Simulation summary

DFT (r2SCAN) gives a (010)-oriented surface of orthorhombic BaCaGa₄O₈ (Imm2, No. 44) (outermost layer BaCaO₂, subsurface Ga₂O₃, from the bulk band edges) an electron affinity of 1.42 eV.
DFT (r2SCAN) predicts that the (111) Ag$_{2}$O$_{4}$Se surface (Fddd, no. 70) (Ag-terminated, with O beneath, from the bulk band edges) has an electron affinity of 5.08 eV.
hybrid DFT (HSE06) gives the (10$\bar{1}$0) Ge$_{3}$La$_{4}$S$_{12}$ surface (R3c, no. 161) (S-terminated, with Ge beneath, from the bulk band edges) an electron affinity of 3.57 eV.
r2SCAN+rVV10 predicts that the (001) Pr(HPO$_{3}$)(H$_{2}$PO$_{2}$)·2H$_{2}$O surface (P2$_{1}$2$_{1}$2$_{1}$, no. 19) (H-terminated, with H and H beneath, from the bulk band edges) (remark: 4f levels left out) has an electron affinity of 0.59 eV.
r2SCAN+rVV10 predicts that the (101) S$_{3}$SnZr surface (Pnma, no. 62) (Sn-terminated, with S and S beneath, from the bulk band edges) has an electron affinity of 4.02 eV.
hybrid DFT (HSE06) predicts that a (102)-oriented surface of tetragonal BCu₂GaSe₄ (I4̄, #82) (outermost layer Se, subsurface Cu₂GaBSe₂, from the bulk band edges) has an electron affinity of 3.54 eV.
r2SCAN+rVV10 predicts that the (01$\bar{1}$) Ag$_{2}$BaSe$_{3}$SnTe surface (P1, no. 1) (terminated by a half layer of Ba, with Se beneath, from the bulk band edges) has an electron affinity of 2.85 eV.
r2SCAN+U predicts that the (11$\bar{3}$) Cr$_{3}$La$_{2}$MoO$_{12}$Sr$_{2}$ surface (C2/m, no. 12) (terminated by 4 O, with O beneath, from the bulk band edges) has an electron affinity of 3.97 eV.
hybrid DFT (HSE06) predicts that the (110) AgInMg$_{2}$S$_{4}$ surface (I$\bar{4}$2m, no. 121) (Mg$_{2}$S$_{2}$-terminated, with AgInS$_{2}$ beneath, from the bulk band edges) has an electron affinity of 3.94 eV.
r2SCAN+U gives the (010) surface of Ca2MnHfO6 (P21/c) (ending in O over O and Ca, from the bulk band edges) an electron affinity of 4.29 eV.
r2SCAN+rVV10 gives the (110) surface of Cu2Al2Te3S (C2) (ending in Cu over Te, from the bulk band edges) an electron affinity of 3.57 eV.
DFT (r2SCAN) gives the (110) ordered Ge$_{0.5}$Si$_{0.5}$S$_{2}$ surface (I$\bar{4}$, no. 82) (S-terminated, with SiS$_{2}$ beneath, from the bulk band edges) an electron affinity of 4.29 eV.
r2SCAN+rVV10 gives the (100) As$_{2}$Se$_{3}$ surface (Pnma, no. 62) (Se-terminated, with AsSe beneath, from the bulk band edges) an electron affinity of 4.42 eV.
hybrid DFT (HSE06) gives the (101) surface of Gd3RuO7 (Cmcm) (ending in half a plane of O over O and O, from the bulk band edges) an electron affinity of 4.64 eV.
r2SCAN+rVV10 predicts that the (011) Br$_{3}$CsCu surface (C222$_{1}$, no. 20) (Br-terminated, with Cu (out of CuBr), a half layer of Br, Br (out of CuBr) and Br beneath, from the bulk band edges) has an electron affinity of 6.01 eV.
hybrid DFT (HSE06) predicts that the (101) Ca$_{2}$MnO$_{4}$ surface (I4/mmm, no. 139) (MnO-terminated, with O beneath, from the bulk band edges) has an electron affinity of 3.62 eV.
hybrid DFT (HSE06) predicts that the (101) GeO$_{4}$Ti surface (I$\bar{4}$m2, no. 119) (O-terminated, with Ge beneath, from the bulk band edges) has an electron affinity of 4.51 eV.
hybrid DFT (HSE06) gives the (0001) B$_{2}$O$_{6}$SrZr surface (R$\bar{3}$, no. 148) (terminated by a half layer of Sr, with BO$_{3}$ beneath, from the bulk band edges) an electron affinity of -0.64 eV.
hybrid DFT (HSE06) predicts that the (112) KPPdS$_{4}$ surface (P4$_{2}$/mnm, no. 136) (terminated by a half layer of P, with S beneath, from the bulk band edges) has an electron affinity of 3.52 eV.
hybrid DFT (HSE06) predicts that the (001) As$_{2}$OSr$_{4}$ surface (I4/mmm, no. 139) (Sr-terminated, with As beneath, from the bulk band edges) has an electron affinity of 1.88 eV.
DFT (r2SCAN) gives the (011) α-PbO2-type F$_{2}$Zn surface (F-terminated, with Zn beneath, from the bulk band edges) an electron affinity of 3.70 eV.
DFT (r2SCAN) gives the (110) surface of CuGaSiSe4 (I-4) (ending in half a plane of SiSe2 over CuGaSe2, from the bulk band edges) an electron affinity of 4.09 eV.
hybrid DFT (HSE06) predicts that the (001) surface of Pb9O4Br10 (P4/n) (ending in half a plane of Br over 5 Br, from the bulk band edges) has an electron affinity of 3.52 eV.
hybrid DFT (HSE06) predicts that the (110) double perovskite Cs$_{2}$F$_{6}$InNa surface (terminated by 2 F, with Cs$_{2}$NaInF$_{2}$ beneath, from the bulk band edges) has an electron affinity of 1.99 eV.
DFT (r2SCAN) gives a (101̄0)-oriented surface of trigonal CDy₂N₂O₂ (P3̄m1, #164) (outermost layer a half layer of CN₂, subsurface DyO, from the bulk band edges) (remark: 4f levels left out) an electron affinity of 1.66 eV.
hybrid DFT (HSE06) gives the (0001) Ba$_{6}$Nb$_{4}$O$_{18}$Sn surface (R$\bar{3}$m, no. 166) (Ba-terminated, with 3 O beneath, from the bulk band edges) an electron affinity of 1.13 eV.
DFT (r2SCAN) gives the (10-11) surface of Ba3Y4O9 (R32) (ending in O over O and Ba, from the bulk band edges) an electron affinity of 0.87 eV.
hybrid DFT (HSE06) predicts that the (011) C$_{8}$H$_{8}$Cu$_{2}$N$_{8}$ surface (P2$_{1}$/c, no. 14) (terminated by Cu (out of Cu$_{2}$C$_{2}$N), with C, N, N$_{2}$H, H, CuC$_{2}$N (out of Cu$_{2}$C$_{2}$N) and N beneath, from the bulk band edges) has an electron affinity of 1.85 eV.
hybrid DFT (HSE06) predicts that the (110) ordered Ba$_{1.5}$Ca$_{0.5}$Sn surface (Ibam, no. 72) (Sn-terminated, with Ba beneath, from the bulk band edges) has an electron affinity of 2.42 eV.
r2SCAN+U predicts that the (001) K2NiF4-type CrO$_{4}$Sr$_{2}$ surface (O-terminated, with Sr beneath, from the bulk band edges) has an electron affinity of 2.61 eV.
DFT (r2SCAN) predicts that the (101) surface of NbVO5 (P4/nmm) (ending in O over O and O, from the bulk band edges) has an electron affinity of 6.68 eV.
hybrid DFT (HSE06) predicts that the (0001) LaO$_{6}$SbTi surface (P$\bar{3}$1c, no. 163) (terminated by a half layer of La, with 3 O beneath, from the bulk band edges) has an electron affinity of 0.96 eV.